DFT results

LiHgSbS3 (space group Cc); r2SCAN+rVV10 (remark: without LO-TO splitting); highest zone-center phonon 350 cm-1